formula & system & method & remark & result \\
\hline
interstitial O$_{2}$ molecule in a-InGaO with In:Ga = 1:5 & at a site beside a void where it rests at charge 0 as a triplet O2 molecule, with O bonded to no metal, and O bonded to no metal & HISS & a learned potential made the glass; not checked against measurements, and a related check on crystals missed; one site in one model & transition level (−2/0) below E$_{c}$ 1.32 eV; acceptor level (−1/0) below E$_{c}$ 1.66 eV; double acceptor level (−2/−1) below E$_{c}$ 0.99 eV \\
single Au adatom on the Ru(10$\bar{1}$0) surface & - & transition-state theory on PBEsol & the same calculation in r2SCAN+rVV10 missed its lab check on barriers & per-path rate constant for hopping in the lowest-barrier direction at 25 °C 2.5e+08 s⁻¹; per-path rate constant for hopping in the lowest-barrier direction at 100 °C 1.7e+09 s⁻¹; per-path rate constant for hopping in the lowest-barrier direction at 250 °C 1.5e+10 s⁻¹; per-path rate constant for hopping in the lowest-barrier direction at 400 °C 4.9e+10 s⁻¹ \\
adsorbate-free Cu (111) facet & Co atom (in C4CoO4; bonded to 4 C, and to 3 Cu of the surface; one of 2 alike) of reacted Co2(CO)8 (split into 2 × C4CoO4 (on Cu)), coverage 1.14 per nm² & r2SCAN+rVV10 & other products may be lower & d$_{min}$(Co–C) 1.74 Å; length of the longest cobalt–carbon bond 1.82 Å; closest Co–Cu contact distance to the surface 2.55 Å; d$_{max}$(Co–Cu) to the surface 2.57 Å; height h above the top non-H atom of the adsorbate-free slab 2.2 Å \\
amorphous In-Ga oxide (In:Ga = 2:1) & O atom (bonded to 3 In and 1 Ga; 3.35 Å from the defect) at an O vacancy (charge 0; the missing O was bonded to 3 In; nearest metals In at 1.6 Å, In at 1.9 Å, In at 2.3 Å, In at 3.3 Å and In at 3.5 Å) & r2SCAN meta-GGA & such values missed their lab check; a learned potential made the glass & ¹⁷O quadrupolar coupling constant C_Q -4.06 MHz; quadrupolar asymmetry parameter η$_{Q}$ 0.26 \\
amorphous gallium-zinc oxide (5:1 Ga:Zn) & O atom (bonded to 2 Ga and 1 Zn; 2.91 Å from the defect) at an O vacancy (charge +2; the missing O was bonded to 2 Ga and 1 Zn; nearest metals Zn at 2.2 Å, Ga at 2.4 Å, Ga at 2.9 Å, Zn at 3.3 Å and Ga at 3.3 Å) & LAK on r2SCAN geometries & such values missed their lab check; a learned potential made the glass; includes a lasting rearrangement of the glass & ¹⁷O quadrupolar coupling constant C_Q 5.19 MHz \\
aqueous silicon oxynitride etch step in which water breaks the Si-O bond of the model cluster Si(NH$_{2}$)$_{2}$(OH)-OSiH$_{3}$ with the help of H$_{3}$PO$_{4}$ & 3 further explicit waters, etchant at 1 mol/L, associative path & ωB97M-V/SMD//B3LYP-D4 & this method missed its lab check; probably overstates the barrier, as another protonated group would leave first & gas-phase electronic contribution to the activation free energy at 25 °C 73.8 kJ mol⁻¹; solvation part of ΔG$_{act}$ (continuum model, T = 25 °C) -23.3 kJ mol⁻¹; ZPE contribution to ΔG‡ at 25 °C 2.7 kJ mol⁻¹; finite-temperature enthalpy correction to the Gibbs free energy barrier (without ZPVE) at 25 °C -1.0 kJ mol⁻¹; entropic barrier −TΔS‡ at 25 °C 1.0 kJ mol⁻¹ \\
single Fe atom on free-standing monolayer 1H-WSe$_{2}$ with one Se of the top layer substituted by O & at the transition state for passing through & r2SCAN+rVV10 & - & height above the mid-plane of the sheet -0.01 Å; net Bader charge of Fe 0.44 e; Hirshfeld spin population of Fe, N↑ − N↓ 1.84 Bohr magnetons; total spin moment M$_{tot}$ 2 Bohr magnetons; distance of closest approach between Fe and O atoms 2.14 Å; distance of closest approach between Fe and W atoms 2.27 Å \\
In$_{0.5}$Ga$_{0.5}$As(110) + 4.1 Cl/nm² (adsorbed on the bare surface) & removal of one surface atom as AsCl3(g), 1.46 nm² cell & rev-vdW-DF2//r2SCAN+rVV10 & not checked against measurements; a rebuilt layer, which a real surface needn't reach; an upper bound; the alloy is an ordered stand-in & ΔE$_{rem}$ (minimum over sites found, any ligands supplied by the surface) 2.72 eV \\
polar o-HfO$_{2}$ co-doped on the cation sublattice with Sc (6.25%) and Mo (3.12%) & stress-free, one quasi-random Hf29Sc2MoO64 cell & r2SCAN+rVV10 & - & effective number of nearest neighbors of Sc 6.5; average length of bonds to Sc 2.147 Å; effective number of nearest neighbors of Hf 6.7; average length of bonds to Hf 2.129 Å; effective number of nearest neighbors of Mo 6.0; average length of bonds to Mo 1.957 Å \\
gas-phase dissociation MnCp(CO)(N2) → Mn(CO)(N2) + Cp & - & PBE0-D3(BJ)//ωB97X-D3(BJ) & not checked against measurements; a ground state's spin is unsure & D_0 3.22 eV \\
reaction Ti(CH3CH(CH3)O)4* → Ti(CH3CH(CH3)O)3* + CH3CH(CH3)O* on Si-terminated C54-TiSi2(111) & - & r2SCAN+rVV10//rev-vdW-DF2 & this method puts whole depositions too far uphill & ΔE$_{rxn}$ (species adsorbed separately) -0.01 eV \\
thermal ALD of ScSi on Sc/Si-terminated ScSi(010) (axes c < a < b) from Sc(acac)3, then SiH2Cl2 & doses: 10 Pa for 2 s then 100 Pa for 10 s, with 5 s purges, acac: acetylacetonate & a mean-field microkinetic model on rev-vdW-DF2 (worse than guessing on published processes) & this model missed its lab check; the model has no silicide that is richer in Si; the precursor already loosens a ligand as it lands; the model has no sink for the precursor's carbon, so any that stays limits growth; no growth of ScSi, with solid SiC favoured; that may be false, as this functional puts deposition too far uphill & net Sc GPC at 100 °C 0.00 atoms/nm²; net Sc GPC at 200 °C 0.00 atoms/nm²; net Sc GPC at 400 °C 0.00 atoms/nm² \\